Calculated properties

CH2CCHCCH2* → CH2CCHCCH* + H* on Al/Rh-terminated RhAl(110) by r2SCAN+rVV10//rev-vdW-DF2 (remark: not checked against measurements) -> ΔEr (each adsorbed species calculated separately) 0.09 eV
ZnO (wurtzite), In content 4.17% of cation sites, compensating cation vacancies 2.08% of cation sites, stress-free, one quasi-random Zn45In2O48 cell by LDA (remark: not checked against measurements; the gap is narrow, which makes responses unsure) -> stiffened longitudinal acoustic velocity along c 5.98 km s⁻¹
wz-ZnO with a cation-site Mg concentration of 41.7%, stress-free, one quasi-random Zn28Mg20O48 cell by LDA (remark: not checked against measurements) -> electromechanical coupling factor kt² 13.6 %
CH2CH2CH2CH2CH2CH2 ring adsorbed on Mo(111) by optB88-vdW//rev-vdW-DF2 (remark: the same calculation in rev-vdW-DF2 missed its lab check) -> E_ads (negative if bound) -0.68 eV, formation energy referenced to gas-phase CH4 and H2 3.14 eV
hafnium(III) nitride [Fm-3m], tantalum-on-hafnium substitution (TaHf), rich limits set by the pure elements or spontaneous vacancies, ignoring other compounds by PBEsol on r2SCAN geometries (remark: not checked against measurements) -> dissolution energy of Ta from bulk Ta (Hf-rich) 1.25 eV, dissolution energy of Ta from bulk Ta (N-rich) -0.65 eV
CH2CC adsorbed on Ni(111) by rev-vdW-DF2 -> nearest-neighbour C_ads–Ni_surf distance 1.82 Å, longest C–C bond in the adsorbed species 1.41 Å, r(C–H) within the adsorbate 1.09 Å
amorphous In-Ga-Zn-O (In:Ga:Zn = 2:1:1), O atom (neighbours Zn at 1.86 Å (which has 3 O), In at 2.19 Å (5 O), In at 2.28 Å (5 O), In at 2.47 Å (6 O); 3.86 Å from the defect) at an O vacancy (charge 0; the missing O was bonded to 3 In and 1 Ga; nearest metals In at 1.5 Å, In at 1.9 Å, Ga at 2.4 Å, In at 2.8 Å and Zn at 3.2 Å), 1 eV broadening, energy scale calibrated to ZnO's measured peak by r2SCAN with a full core hole (remark: such values missed their lab check; a learned potential made the glass; includes a lasting rearrangement of the glass) -> O K-edge absorption onset at a cross section of 0.25 Mb 531.50 eV, normalized first moment of the O K-edge XAS spectrum over 528–548 eV 538.15 eV, O K-edge NEXAFS peak position (1st of 3) 533.3 eV, O K-edge photoabsorption peak location (no. 2 of 3) 536.6 eV, photon energy at the 3rd of 3 O K-edge absorption maxima 544.0 eV
dissociation of an isolated FeOCl molecule into FeCl and O⁻ upon capture of a free electron by r2SCAN-D4//ωB97X-D3(BJ) (remark: not checked against measurements; a ground state's spin is unsure) -> thermodynamic energy threshold E_thr at 0 K 3.59 eV
the gas-phase reaction Sn(tBu)(NMe2)3 + HF → Sn(tBu)F(NMe2)2 + HNMe2 by transition-state theory on CCSD(T)//PBE0-D3(BJ) (remark: not checked against measurements; the reactants first form a complex; the barrier from the reactants' complex may be much higher) -> log10 k_eff (s⁻¹) per molecule at 100 Pa co-reactant pressure and 400 °C 6.4
alpha-quartz silicon(IV) oxide [P3221], boron-on-silicon substitution (BSi), charge 0, spin 1/2, about C1 symmetry, nucleus: O with 2 Si at 1.60 to 1.62 Å, 2.59 Å from the atom with the most spin by HSE06 -> p-orbital spin population in the atom's PAW sphere 0.040 electrons
clean TiN (100) facet, reaction Mo(cht)(CO)3 → Mo(cht)(CO)2* + CO* (Mo(cht)(CO)3 = tricarbonyl(cycloheptatriene)molybdenum) at a full inhibitor layer of butylphosphonic acid (bound by BuPO3H2 → PC4H10O3* + ½ H2; 5.6 per nm²), less one molecule per cell,, 1.78 nm² cell by r2SCAN+rVV10 (remark: not checked against measurements; a surface atom is drawn up, over an unknown barrier; from a constrained structure, not a true saddle; its electronic state is in doubt) -> activation barrier from the adsorbed state 8.25 eV
fluorine incorporated in place of oxygen in the amorphous Ga2O3 network, at an O site originally bonded to Ga at 1.82 Å, Ga at 1.84 Å, Ga at 1.89 Å, Fermi level at the conduction band minimum, against ½F2 and ½O2 by r2SCAN (remark: a learned potential made the glass; not checked against measurements; one site in one model) -> charged-state formation energy (q = +1) 0.41 eV
O vacancy near the amorphous HfO2/amorphous In3GaZn2O8 interface, 1.2 Å into the amorphous HfO2 from interface 2, total charge +2, reaction: H in the O vacancy + H on a nearby anion → the vacancy + H2 by HSE06 (remark: one path at one site in one model; an end point may not be fully relaxed; may include a change elsewhere in the stack; not checked against measurements) -> barrier height for the reverse reaction 0.34 eV
3-atom Fe cluster on the bare m-HfO2(-111) surface, unreacted with the surface by rev-vdW-DF2 (remark: the same calculation in r2SCAN+rVV10 missed its lab check) -> energy of the heaped or upright form less the flat-lying form 0.47 eV
SiClN(C(CH3)(NCH(CH3)2))(CH(CH3)2) adsorbate on the Ni/Si-terminated NiSi(111) slab by optB88-vdW//rev-vdW-DF2 (remark: the same calculation in rev-vdW-DF2 missed its lab check; the surface itself rearranges) -> E_form relative to CH4, NH3, SiH4, HCl and H2 gases 3.31 eV
the gas-phase ion-pair formation e⁻ + SnCl4(thf) → SnCl3(thf)⁺ + Cl⁻ + e⁻, thf: tetrahydrofuran by PBE0-D3(BJ)//ωB97X-D3(BJ) (remark: not checked against measurements) -> thermodynamic energy threshold E_thr at 0 K 6.62 eV
a free-standing (111) film of 8 cation layers cut from monoclinic (P21/c) ZrO2, with 4 H2O taken up on each face per 49 Å² cell by PBEsol on r2SCAN+rVV10 geometries (remark: the same calculation in r2SCAN+rVV10 missed its lab check) -> specific surface energy (mean of both faces, relative to the crystal and free H2O at 0 K) -0.23 J m-2, average adsorption energy E_ads per H2O molecule, referenced to the clean slab (negative if favourable) -1.167 eV
the gas-phase dissociative ionization e⁻ + BMe2Br → BMe2⁺ + Br + 2 e⁻ by PBE0-D3(BJ)//ωB97X-D3(BJ) (remark: not checked against measurements) -> thermodynamic energy threshold E_thr at 0 K 10.59 eV
a-InGaZnO4, In atom (neighbours O at 2.06, 2.09, 2.11, 2.17 and 2.18 Å; nearest metal Ga at 2.91 Å; 2.55 Å from the defect) at interstitial H (charge +1; as a hydroxyl; nearest metals In at 2.6 Å, In at 2.6 Å, In at 2.8 Å, Ga at 3.3 Å and In at 3.3 Å) by HSE06 on r2SCAN geometries (remark: such values missed their lab check, which had only other elements; a learned potential made the glass) -> ¹¹⁵In C_Q 299 MHz, asymmetry ηQ of the quadrupole coupling tensor 0.55
gaseous Cu(OH)(Me-amd), name: (N,N'-dimethylacetamidinato)(hydroxo)copper by ωB97M-V without VV10//ωB97X-D3(BJ) -> electric dipole moment 4.52 D
tetragonal P42/nmc Hf0.5Zr0.5O2 with Bi substituting 12.5% of the cation sites and charge-compensating vacancies on 3.12% of the O sites, stress-free, one quasi-random Hf14Zr14Bi4O62 cell by LDA (remark: not checked against measurements; the tetragonal cell is distorted, and is tetragonal only on average) -> pseudocubic short-axis length 5.067 Å, middle pseudocubic lattice parameter 5.082 Å, longest pseudocubic lattice parameter 5.152 Å
clean (110)-oriented RuAl surface, surface Al atom (bonded to 6 Ru and 2 Al, and to O of the adsorbate; level with the adsorbate-free surface's top heavy atom; one of 3 alike) beside reacted O3 (split into 3 × O (on Al and Ru)), coverage 1.00 per nm² by r2SCAN+rVV10 (remark: other products may be lower) -> smallest bonded Al–Ru distance 2.46 Å, longest Al–Ru bond 2.87 Å, shortest Al–Al bond 2.81 Å, Al-Al bond length (max) 2.94 Å, d(Al–O_ads) 1.78 Å
Ru replacing Ti at the (011) twin boundary of C54-type TiSi2, 3.53 solute atoms per nm², with a the shortest axis and c the longest by r2SCAN + Landauer transport (remark: this method missed its lab check on pure metals' clean boundaries; the solute hardly binds there; the solute's site lies off the boundary plane; may not be converged) -> increase in resistance-area product over the clean boundary 1.93 fΩ m², specific resistance 2.75 fΩ m², 1 − T̄ (T̄ = mean electron transmission probability) 62.7 %, Landauer conductance per unit area 0.2279 ×10¹⁵ S/m²
bond scission of adsorbed RhCl3 that gives RhCl2* and Cl* on rhodium (211) by r2SCAN+rVV10//rev-vdW-DF2 (remark: the same calculation in rev-vdW-DF2 missed its lab check; it probably has a faster way to split; the slab's lower magnetic state isn't used) -> forward activation barrier from the adsorbed reactant 0.02 eV, TS energy vs. gas-phase reactant -6.68 eV
polar orthorhombic (Pca21) ZrO2 with S on 6.25% of the anion sites, stress-free, Zr32O60S4 cell by PBEsol -> average clamped static dielectric constant 29.7, low-frequency dielectric constant along [100], the long axis, at constant strain 25.1, ε22(0), electronic plus ionic, at fixed strain 30.2, εcc(0) at fixed strain, c being the polar axis 33.9
reaction V(OH)(g) + e⁻ → V⁺(g) + OH⁻(g) + e⁻ by CCSD(T)//ωB97X-D3(BJ) (remark: not checked against measurements) -> thermodynamic energy threshold E_thr at 0 K 9.44 eV
reaction Ru(C2H5)Cp(CO)2* + O* → Ru(C2H5)Cp(CO)* + CO2* on Ru(0001) by harmonic transition-state theory on optB88-vdW//rev-vdW-DF2 (remark: the same calculation in rev-vdW-DF2 missed its lab check on barriers; the saddle is only one stage's, and another may be higher; DFT didn't follow the whole path) -> log10 of the site-normalized forward rate constant in s⁻¹ at unit coverages, 200 °C -3.8, log10 of the site-normalized forward rate constant in s⁻¹ at unit coverages, 300 °C -0.9, log10 of the site-normalized forward rate constant in s⁻¹ at unit coverages, 400 °C 1.1, log10 of the backward rate constant in site⁻¹ s⁻¹ at 300 °C and unit coverages 5.9
gaseous GaH(NMe2)2 by PBE0-D3(BJ) -> coordination bond length Ga-H, central atom to ligand 1.542 Å, coordination bond length Ga-N, central atom to ligand 1.815 Å, central Ga atomic charge from intrinsic atomic orbitals 0.75 e, Q_Bader of the central Ga 1.47 e
tetraboron carbide [Cm], titanium interstitial defect (Ti_i) by DD-RSH-CAM (remark: a lower state may be missing; less sure for a partly filled d or f shell; a charge may not be stable; this method missed its lab check) -> (4+/3+) transition level above the valence band 0.12 eV, (4+/3+) transition level below the conduction band 3.89 eV
clean Pt(111) surface, tricarbonyl(trimethylenemethane)ruthenium adsorbed on a full inhibitor layer of bis(dimethylamino)dimethylsilane (bound by SiMe2(NMe2)2 → SiC6H17N2* + ½ H2; 1.2 per nm²), 1.67 nm² cell, gas at 10 Pa by transition-state theory on optB88-vdW//r2SCAN+rVV10 (remark: not checked against measurements; with estimated vibrations) -> log10 of the equilibrium site occupancy (fraction of sites) by the intact molecule at 250 °C, neglecting reactions 0.0
gaseous ZnCl(dmae), name: chloro(2-dimethylaminoethoxo)zinc by ωB97M-V without VV10//ωB97X-D3(BJ) (remark: not checked against measurements) -> isotropic static electronic polarizability 14.4 Å³
gas-phase reaction InH2(NEt2) → InH2 + NEt2 by r2SCAN-D4//PBE0-D3(BJ) (remark: not checked against measurements) -> ΔH_diss(298 K) of the bond 237.9 kJ/mol